| Crystal | Symmetry | Method | Compressional wave speed in the polycrystal [km s⁻¹] | S-wave velocity VS of the polycrystalline aggregate [km s⁻¹] | Debye temperature (TD) derived from the elastic tensor [K] |
|---|---|---|---|---|---|
| Hf2N2Po | No. 137 | r2SCAN, from the elastic constants | 4.24 | 2.12 | 249 |
| ScNi3 | No. 92 | r2SCAN, from the elastic constants | 5.98 | 3.14 | 447 |
| InGaTa4Te4 | No. 12 | r2SCAN, from the elastic constants | 2.42 | 1.37 | 132 |
| CuGaSeS | No. 24 | r2SCAN, from the elastic constants | 4.97 | 2.65 | 320 |
| WPt3 | Cm | r2SCAN, from the elastic constants | 4.74 | 2.47 | 330 |
| AlF3 | No. 59 | r2SCAN, from the elastic constants | 6.40 | 4.30 | 575 |
| Hf12Re5Os4Au5 | Cmmm | r2SCAN, from the elastic constants | 4.37 | 2.34 | 299 |
| La2Y68Hf3Mo11O144 | No. 1 | r2SCAN, from the elastic constants | 6.68 | 3.54 | 492 |
| V4Mo3Tc | I4/mmm | r2SCAN, from the elastic constants | 6.49 | 3.20 | 437 |
| CaBe2As2 | P-3m1 | r2SCAN+rVV10, from the elastic constants | 6.18 | 3.74 | 470 |
| Hf3Zr3O10Se2 | Pc | r2SCAN+rVV10, from the elastic constants | 6.18 | 3.45 | 491 |
| Ca8Gd15AuO32 | No. 12 | r2SCAN, from the elastic constants | 5.19 | 2.60 | 340 |
| TaNbV16N18 | No. 187 | PBEsol, from the elastic constants | 9.98 | 6.10 | 973 |